Simulation summary

Task: estimate the MACE-MPA-0 (machine-learned potential) result for Sr2AgGa (Amm2) (remark: doubtful: it relaxed to a cell whose proportions differ from the given one's by over 8%).
Answer: K0 24 GPa

Task: estimate the HSE06 result for GaAl4N2P3 (I-4m2).
Answer: calculated direct band gap 0.581 eV